{"formula": "the reaction Rh(CH2CHCH2)(CO)2(g) + 21/2 H2O2(g) → Rh(s) + 5 CO2(g) + 13 H2O(g)", "xc": "ωB97M-V with measured sublimation enthalpies", "remark": "this method missed its lab check", "change in enthalpy on reaction, ΔH, at 298 K [eV]": -36.06}
{"formula": "non-crystalline In–Ga–Zn oxide with [In]:[Ga]:[Zn] = 1:2:1", "case": "In atom (neighbours O at 2.15, 2.15, 2.17, 2.18 and 2.18 Å; nearest metal Zn at 2.90 Å), non-defective cell, melt-quench realization 4", "xc": "HSE06 ΔSCF on r2SCAN geometries", "remark": "not checked against measurements; a learned potential made the glass", "In 3d chemical shift in binding energy, referenced to the average of all In sites in the defect-free film [eV]": 0.62}
{"formula": "gas-phase dissociative ionization e⁻ + ZnEt(OSiH3) → ZnEt⁺ + SiH3O + 2 e⁻", "xc": "PBE0-D3(BJ)//ωB97X-D3(BJ)", "remark": "not checked against measurements", "0 K thermochemical threshold energy [eV]": 11.41}
{"formula": "O-site vacancy in 1:5 Ga:Zn amorphous oxide (cation atomic ratio)", "case": "site mean", "xc": "HISS", "remark": "a learned potential made the glass; leaves out levels buried in the valence band, so may be too shallow", "occupied KS defect level relative to the CBM, charge state 0 [eV]": -2.17}
{"formula": "bare Ru(0001)", "case": "reaction RuCp2 → Ru(C5H5)* + C5H5* (dissociative adsorption), 1.01 nm² cell", "xc": "r2SCAN+rVV10", "remark": "crowded by its periodic images; the saddle covers only a later part of the step; the saddle may be that of another motion", "zero-point-energy correction to the energy barrier from the initial state of the path [eV]": -0.03, "ΔZPE of the transition state relative to the separated reactants [eV]": -0.15}
{"formula": "polar orthorhombic (Pca21) HfO2 with Si on 6.25% of the cation sites and uncompensated vacancies on 1.56% of the O sites", "case": "stress-free, one quasi-random Hf30Si2O63 cell, single domain, axis 1 the long one and 3 along the polarization as counted from fluorite", "xc": "r2SCAN", "remark": "not checked against measurements", "second-order elastic constant C44 [GPa]": 89, "second-order elastic constant C55 [GPa]": 53, "second-order elastic constant C66 [GPa]": 106}
{"formula": "the gas-phase reaction VO(OiPr)3 → V(O)H(OiPr)2 + Me2CO", "xc": "ωB97M(2)//PBE0-D3(BJ)", "remark": "not checked against measurements", "enthalpy of activation at 298 K (one step) [kJ/mol]": 197.6}
{"formula": "bare Si(001) slab with the (2×1) reconstruction", "case": "band of the rock of CH3 bonded to Si (mixed with the twist of SiH2 bonded to C and Ge; the higher in wavenumber of 2 such; one mode per cell) at the reacting site after the step SiH3CH3(g) → SiH2CH3* + H* (at neighbouring atoms of two dimers in one row (bare Si and bare Ge)), supercell cross-section 2.4 nm²", "xc": "r2SCAN+rVV10", "remark": "the product may have lower forms", "harm. freq. [cm⁻¹]": 889, "harmonic frequency ω of the deuterated analog (D for H) [cm⁻¹]": 688}